DFT results

- CaTiO₃ (perovskite, 8 f.u.) with Mg-for-Ti substitution (×1) and O vacancy (×1), lowest arrangement found, stress-free, space group P1, pseudocubic axes a ≤ b ≤ c, single domain at 0 K and fixed strain: PBEsol (remark: the same calculation in r2SCAN+rVV10 missed its lab check; the cell is polar, so this may be a frozen ferroelectric's response; r2SCAN+rVV10 overestimates undoped CaTiO3's permittivity) secant permittivity along b between ±1 MV/cm 126, induced polarization along b at 1 MV/cm (stiffer sense) 7.88 μC/cm², stored energy density ∫E dP from 0 to 1 MV/cm along b, on the stiffer side of the P–E curve 3.40 J/cm³, change in polarization on applying 1 MV/cm along the softer of the ±b directions 14.27 μC/cm², charged energy density for a b-axis field of 1 MV/cm with the dielectrically softer polarity 5.28 J/cm³
- the reaction SiH2I2* → SiH2I* + I* on Si-terminated tetragonal MoSi2(112) precovered with 16.9 Si per nm², 1.24 nm² cell: optB88-vdW//rev-vdW-DF2 (remark: the same calculation in rev-vdW-DF2 missed its lab check on clean surfaces' barriers; the layer has a lower arrangement that the search missed; the surface itself rearranges; counts from the reactant's rearranged layer) transition-state level on the energy profile, with the gas-phase reactant as zero -0.54 eV, E_TS(covered) − E_TS(clean), both relative to the gas phase -0.06 eV
- the gas-phase dissociative ionization e⁻ + InHMeCl → InMeCl + H⁺ + 2 e⁻: PBE0-D3(BJ)//ωB97X-D3(BJ) (remark: not checked against measurements) thermochemical threshold at 0 K 16.39 eV
- the gas-phase reaction SiF3(NiPr2) → SiHF3 + iPrN=CMe2: transition-state theory on ωB97M-V//PBE0-D3(BJ) (remark: not checked against measurements) decadic logarithm of k∞ in s⁻¹ at a temperature of 200 °C -17.6, decadic logarithm of k∞ in s⁻¹ at a temperature of 300 °C -12.2, decadic logarithm of k∞ in s⁻¹ at a temperature of 400 °C -8.5
- hydroxylated α-Al₂O₃(0001) termination with 15.3 μ-OH/nm², Br atom (in Br3Hf; bonded to Hf; accepting an H bond from O; Br-Hf 2.56 Å; one of 2 alike) of the adsorbed product of the step O-H* + HfBr4 → O-HfBr3* + HBr, coverage 0.73 per nm²: r2SCAN+rVV10 (remark: the product may have lower forms) length of the hydrogen bond accepted from oxygen, measured between H and the acceptor 2.45 angstrom, height above the topmost non-hydrogen atom of the adsorbate-free surface 2.9 angstrom
- Sr-site-substituted SrTiO₃ in the perovskite structure (3 Ba per 4 f.u.), lowest arrangement found, (001) film clamped to the lattice of SrVO3, space group P4mm, pseudocubic axes a ≤ b, single domain at 0 K and fixed strain: r2SCAN+rVV10 with PBEsol's Born charges and ε∞ (remark: this method missed its lab check; functionals give different forms of the perovskite cell; for one orientation of the dopants; the cell is polar, so this may be a frozen ferroelectric's response; omits the quantum motion that keeps real SrTiO3 non-polar) average total (electronic + ionic) dielectric constant 39.3, out-of-plane ε(0) 18.4, static dielectric tensor component ε_aa 49.8, static relative permittivity along the b axis 49.8, static dielectric constant along c 18.4
- neutral aqueous hydrolysis of GeH(SiH₃)₂–SiH₃ (a cluster mimicking SiGe) at the Ge–Si bond, 3 further explicit waters, in pure water, direct path with no adduct: PBE0-D3(BJ)/SMD//B3LYP-D4 (remark: this method missed its lab check; ωB97M-V's barriers for Ge and SiGe are far above those from measured etch rates) maximum Gibbs energy rise from the reactants or any minimum to a later transition state at 25 °C 192.9 kJ/mol, decadic logarithm of the Eyring–Polanyi rate per bond in s⁻¹ at 25 °C in neat water -21.0
- CH₂CH(ads) → CH₂(ads) + CH(ads) on TaSi₂(101̄2) with Si termination: harmonic transition-state theory on r2SCAN+rVV10//rev-vdW-DF2 (remark: the same calculation in rev-vdW-DF2 missed its lab check on barriers; the surface itself rearranges) log₁₀(k_−1/s⁻¹), reverse step, per site with θ = 1 for each reacting adsorbate, T = 300 °C 3.0
- the aqueous cleavage of the Si-Sn bond of SiH2(OH)-SnH3 (a cluster model of SiGeSn) by OH⁻, 3 further explicit waters, etchant at 1 mol/L, associative path: r2SCAN-D4/SMD//B3LYP-D4 (remark: this method missed its lab check) maximum Gibbs energy rise from the reactants or any minimum to a later transition state at 25 °C 55.5 kJ/mol, lg(k/s⁻¹) per bond from Eyring theory at 25 °C and c(etchant) = 1 mol/L 3.1
- Ge-Ge bond-breaking attack of OH⁻(aq) on the GeH₂(OH)-GeH₃ cluster model of germanium, 3 further explicit waters, etchant at 1 mol/L, associative path: ωB97M-V/SMD//B3LYP-D4 (remark: this method missed its lab check; the change with temperature is unreliable; ωB97M-V's barriers for Ge and SiGe are far above those from measured etch rates) maximum Gibbs energy rise from the reactants or any minimum to a later transition state at 80 °C 88.0 kJ/mol, lg(k/s⁻¹) per bond from Eyring theory at 80 °C and c(etchant) = 1 mol/L -0.1
- bare W(110) slab, reaction SiH(NMe2)3 → Si(NMe2)3* + H* (SiH(NMe2)3 = tris(dimethylamino)silane) at a full inhibitor layer of butanethiol (bound by BuSH → C4H9* + S* + ½ H2; 2.7 per nm²), 1.48 nm² cell: r2SCAN+rVV10 (remark: not checked against measurements) TS energy relative to separated reactants 0.91 eV, activation barrier from the adsorbed state 1.78 eV, reaction energy from the separated reactants to the adsorbed products -0.67 eV
- amorphous InGaZnO_x (In/Ga/Zn molar ratio 10/1/1), In atom (with a share of the trapped electrons; neighbours O at 2.10, 2.15 and 2.15 Å; nearest metal In at 2.74 Å; 2.76 Å from the defect) at interstitial H (charge -1; as a hydroxyl; nearest metals In at 2.6 Å, Zn at 2.6 Å, In at 2.7 Å, In at 2.8 Å and Zn at 2.9 Å): HSE06 ΔSCF on r2SCAN geometries (remark: not checked against measurements; a learned potential made the glass; it may ionize in a larger cell; metals trap two of the electrons, and in HSE06 such forms are almost never as stable as charge +1; without the cell's charged background, about 0.2 eV higher per unit of positive charge) In 3d core-level shift (CLS) from the mean In binding energy in the pristine film -0.45 eV
- HCHO adsorbed on Si-terminated NbSi2(10-12): rev-vdW-DF2 (remark: the surface itself rearranges) shortest C–Si bond length between adsorbate and surface 1.95 angstrom, shortest O–Nb bond length between adsorbate and surface 2.10 angstrom, carbon–hydrogen bond length in the adsorbate 1.10 angstrom, carbon–oxygen bond length in the adsorbate 1.43 angstrom
- aqueous-phase rupture of the Si–O linkage by H₃PO₄ in SiF₃-OAs(OH)₂ (a cluster mimicking oxide doped with arsenic), 3 further explicit waters, etchant at 1 mol/L, associative path: B3LYP-D4/C-PCM (remark: this method missed its lab check) ΔG at 25 °C from the lower to the upper of the two points defining the ωB97M-V barrier 34.0 kJ/mol
- SiHF₃ on the Si-terminated (021) facet of TiSi₂ in the C49 structure (axis convention a < c < b): RPBE//rev-vdW-DF2 (remark: the same calculation in rev-vdW-DF2 missed its lab check) chemisorption or physisorption energy (negative if bound) 0.06 eV, energy of formation from HF(g), SiH₄(g) and H₂(g) -3.46 eV
- gas-phase dissociative electron attachment e⁻ + Si(OH)(OtBu) → Si(OtBu) + OH⁻: ωB97M-V//ωB97X-D3(BJ) (remark: not checked against measurements) thermochemical threshold at 0 K 3.66 eV
- 4-atom Pd cluster on TiN(111) terminated by a complete NH layer at the positions of the next N layer, lowest flat-lying form: r2SCAN+rVV10 (remark: a lower flat form between the capping groups may have been missed; an idealized termination) shortest Pd-Pd bond length in the cluster 2.53 angstrom, shortest distance to a surface H atom 1.90 angstrom, cluster net charge from Bader analysis -0.39 e, net Hirshfeld spin moment of the cluster 1.0 Bohr magnetons, cluster adhesion energy referenced to the unrelaxed gas-phase cluster in its supported shape (positive means bound) 2.21 eV
- bare Ru(0001), C atom (bonded to H, 2 C and Co; one of 5 alike) of intact adsorbed CoCp(CO)2, coverage 0.99 per nm²: RPBE ΔSCF on r2SCAN+rVV10 geometries (remark: not checked against measurements; at best metastable, as a reacted form is lower) core-level C 1s binding-energy shift (relative to C bonded to H, 2 C and Co in gaseous CoCp(CO)2, after adding the adsorbate-free surface's work function) -1.63 eV
- a 2-atom Ni cluster on Si(111), with one H on each top Si atom, lowest form found, including any reaction with the surface: rev-vdW-DF2 (remark: the same calculation in r2SCAN+rVV10 missed its lab check; an atom lies within the surface; includes the cost of raising sunken adatoms to the surface; it reacts with the surface, and a lower structure may well be missing) per-atom dissociation energy of the supported cluster into isolated adatoms -0.18 eV
- amorphous HfO₂ film on amorphous In₃GaZn₂O₈, mean line of the regular O atoms inside the amorphous HfO2 in a stack: r2SCAN ΔSCF on HSE06 geometries (remark: one small model of the interface; includes this model's interface dipole) core-level shift (CLS) of O 1s from its mean binding energy at interior sites of the amorphous In₃GaZn₂O₈ -0.14 eV
- Cu(CH₃C(O)CHC(CH₂)O)* → Cu* + CH₃C(O)CHC(CH₂)O* on Cu(111): r2SCAN+rVV10//rev-vdW-DF2 (remark: the same calculation in rev-vdW-DF2 missed its lab check) E_a from the adsorbed reactant 0.64 eV
- S at the bcc Mo Σ3(110) twist grain boundary, substituting for Mo 1.1 Å from the boundary plane, one solute atom per 0.84 nm²: r2SCAN (remark: this method missed its lab check) energy change on moving the solute from a substitutional site in bulk Mo to the segregation site -0.09 eV
- a free-standing (100) film of 7 cation layers cut from antipolar orthorhombic (Pbca) HfO2, indexed on a 10.0 × 5.2 × 5.0 Å cell, bare: HSE06 on r2SCAN+rVV10 geometries (remark: this method missed its lab check; the k-mesh can miss a band edge) depth of the bulk valence band maximum below the higher of the two surface vacuum levels 8.70 eV, bulk-based ionization potential (IP) of the surface with lower E_vac 8.46 eV
- amorphous InGaZnO_x (In/Ga/Zn molar ratio 2/1/2), In atom (neighbours O at 2.07, 2.15, 2.21, 2.23, 2.23 and 2.25 Å; nearest metal Zn at 3.02 Å; 4.19 Å from the defect) at interstitial H (charge 0; as H on metal; nearest metals Zn at 1.7 Å, Zn at 2.8 Å, Ga at 2.9 Å, In at 3.2 Å and In at 3.3 Å): HSE06 on r2SCAN geometries (remark: a learned potential made the glass; the structure isn't a minimum in HSE06; this form is never the stable one in HSE06) integrated s spin density within the atom's PAW sphere -0.001 electrons, p-orbital spin population in the atom's PAW sphere 0.000 electrons, d spin density integrated over the atom's PAW sphere 0.000 electrons
- amorphous SiO₂ surface with 4.1 OH groups per nm², band of the Si-O stretch of O bonded to Hf and Si (mixed with the motion of the slab's own bonds; Hf-O stretch of O bonded to Hf and Si; one mode per cell) at the reacting site after the step O-H* + HfCl4 → O-HfCl3* + HCl, 1.5 nm² cell: PBEsol (remark: one small patch, and a learned potential made the glass; the product may have lower forms) bond length averaged over the stretching bonds 1.599 angstrom
- amorphous In-Ga-Zn oxide (In:Ga:Zn = 2:3:1), In atom (neighbours O at 2.11, 2.11, 2.12, 2.19 and 2.25 Å; nearest metal In at 3.14 Å; 2.17 Å from the defect) at an O vacancy (charge +1; the missing O was bonded to 3 In; nearest metals In at 1.7 Å, In at 2.2 Å, In at 2.3 Å, Ga at 3.1 Å and Zn at 3.4 Å): r2SCAN (remark: a learned potential made the glass; this form is never the stable one in HSE06) integrated s spin density within the atom's PAW sphere 0.012 electrons, p-orbital spin population in the atom's PAW sphere 0.008 electrons, d spin density integrated over the atom's PAW sphere 0.006 electrons
- bare, unpassivated amorphous InGaZnO₄, Cl atom (bonded to B, and to Zn of the surface) of intact adsorbed BCl3, coverage 0.86 per nm²: HSE06 ΔSCF on r2SCAN+rVV10 geometries (remark: not checked against measurements; one small patch, and a learned potential made the glass; partly dissociated, with a bond stretched by over 18%; at best metastable, as a reacted form is lower) Cl 2p3/2 CLS vs. B-bonded Cl in gas-phase BCl₃ -1.69 eV
- hexagonal BN, Ge_{B}: HSE06 (remark: this method missed its lab check on levels) 0–0 transition energy for hole capture starting from charge state 0 2.95 eV, reorganisation energy λ for hole capture by a centre of charge 0 1.65 eV, average phonon energy ⟨ħω⟩ for hole trapping at a defect of charge 0 61 meV, lower bound on the electron–phonon coupling strength (Huang–Rhys S) for hole capture at defect charge 0 27.2, classical barrier for nonradiative hole capture in charge state 0 0.26 eV, E_em (radiative h⁺ capture, initial charge 0) 1.30 eV
- WCl₅(ads) → WCl₄(ads) + Cl(ads) on tetragonal WSi₂(112) (Si termination, Si precoverage 14.5 nm⁻²), 1.24 nm² cell: RPBE//rev-vdW-DF2 (remark: this method puts whole depositions too far uphill; the surface itself rearranges; an adsorbed state may be short-lived; the search may have missed a lower arrangement of the layer) reaction energy at infinite separation of the adsorbed species -1.15 eV
- Co(tmeda) adsorbed on Co(0001), tmeda: tetramethylethylenediamine: rev-vdW-DF2 net atoms-in-molecules (AIM) charge of the adsorbate 0.39 e, ΔWF on adsorption, 0.85 nm² per adsorbate -2.36 eV, highest adsorbate normal-mode frequency (harmonic approximation) 3023 cm⁻¹
- amorphous InGaZnO_x (In/Ga/Zn molar ratio 3/1/2), O atom (bonded to 1 In, 1 Ga and 1 Zn; 3.19 Å from the defect) at an O vacancy (charge 0; the missing O was bonded to 3 In; nearest metals In at 1.3 Å, In at 1.9 Å, In at 2.6 Å, In at 3.6 Å and Zn at 3.8 Å): r2SCAN (remark: not checked against measurements; a learned potential made the glass; with the core hole its sign may differ) O 1s binding energy shift in the initial-state approximation, relative to the O mean in the pristine film -0.05 eV, O 1s BE shift (initial state only, same atom, defective minus pristine) -0.06 eV
- HF-induced Si–N bond breaking in water at the Si(NH₂)-NH vertex of a Si₄(NH)₆ cage that represents silicon nitride and carries H at its remaining vertices, 3 further explicit waters, etchant at 1 mol/L, direct path with no adduct: PBE0-D3(BJ)/SMD//B3LYP-D4 (remark: this method missed its lab check; ωB97M-V's Si-N barriers are far below those from measured etch rates) maximum Gibbs energy rise from the reactants or any minimum to a later transition state at 25 °C 13.9 kJ/mol, lg(k/s⁻¹) per bond from Eyring theory at 25 °C and c(etchant) = 1 mol/L 10.4